DFT results

Crystal & System & Method & Remark & Lower bound on the magnitude of the TS imaginary frequency [cm-1] \\
\hline
Ge(111), with one H on each top Ge atom & etch step (*Ge)Ge(OH)3 + H2O(g) → *GeH + Ge(OH)4(g) (H2O breaking the last Ge-Ge back bond; once the site has reacted with 2 H2O), 1.25 nm² cell & r²SCAN+rVV10 & so low a frequency is only rough & 43 \\
H-covered Si0.5Ge0.5(100) surface (2×1, 1 H on each dimer atom) & etch step (*Ge)(*Si)GeF2 + HF(g) + H2O(g) → (*Si)GeF3 + *GeH + H2O(g) (HF breaking the Ge-Ge back bond, with H2O as the proton's relay; once the site has reacted with 1 HF), Ge with initial-state bonds to F at 1.75 and 1.77 Å, to Si at 2.39 Å and to Ge at 2.42 Å, 2.42 Å bond cleaving, in a 1.22 nm² cell & r²SCAN+rVV10 & one random arrangement of the alloy & 337 \\
amorphous Si3N4 surface with 4.3 F/nm² and 4.3 NH/nm² & etch step (*N)SiF3 + CHF3(g) → *N(CHF2) + SiF4(g) (CHF3 breaking the last Si-N back bond; once the site has reacted with 2 HF), four-coordinate Si site, Si-F = 1.57/1.58/1.58 Å and Si-N = 1.67 Å in the initial state, 1.67 Å bond dissociates, 1.16 nm² periodic cell & r²SCAN+rVV10 & one patch of a glass that a learned potential made; one site of one small amorphous model; the surface is metastable, as it has a lower form; so low a frequency is only rough & 53 \\
otherwise pristine AlN(10-10) surface & reaction In(CH3)2* → InCH3* + CH3* (decomposition of an adsorbed fragment; the group's CH3 moves to a surface Al atom that is three or more bonds from its site, and its In atom bonds to a surface N atom that is two bonds from its site) at two bonded surface atoms (Al-H and N-In(CH3)2), periodic cell with a 1.23 nm² cross section & r²SCAN+rVV10 & the saddle may be that of another motion; so low a frequency is only rough & 44 \\
(0001) face of alpha-quartz SiO2 bearing 9.7 fluorine atoms per square nanometer & etch step (*O)2SiF2 + HF(g) + H2O(g) → (*O)SiF3 + *OH + H2O(g) (HF breaking the Si-O back bond, with H2O as the proton's relay), periodic slab with a lateral area of 1.44 nm² & r²SCAN+rVV10 & the saddle may be that of another motion; so low a frequency is only rough & 54 \\